DFT results

gaseous SiI(CH3)3, 10 Pa in 100 Pa of N2 by unimolecular rate theory on r²SCAN-D4//PBE0-D3(BJ) (remark: the same calculation in ωB97M-V missed its lab check on main-group rates; faster routes may be missing) → log10 of the total unimolecular decomposition rate constant in s⁻¹ at 100 °C, one-step channels -25.8, log10 of the total unimolecular decomposition rate constant in s⁻¹ at 200 °C, one-step channels -16.7, log10 of the total unimolecular decomposition rate constant in s⁻¹ at 300 °C, one-step channels -11.0, log10 of the total unimolecular decomposition rate constant in s⁻¹ at 400 °C, one-step channels -7.2, T at which k_uni,tot = 0.01 s⁻¹ (one-step decomposition) 590 °C
polar orthorhombic (Pca21) HfO2 with Ba on 3.12% of the cation sites and compensating vacancies on 1.56% of the O sites, Hf31BaO63 SQS (one configuration), (001) film, in-plane strain 0% biaxial, single domain, long axis labelled 1, polarization axis labelled 3 with its sense taken from the fluorite parent by r²SCAN+rVV10 (remark: not checked against measurements) → e33 piezoelectric coefficient -1.41 C/m², e31 piezoelectric coefficient -1.58 C/m², e32 piezoelectric coefficient -1.61 C/m², e15 piezoelectric coefficient -0.25 C/m², e24 piezoelectric coefficient 0.55 C/m²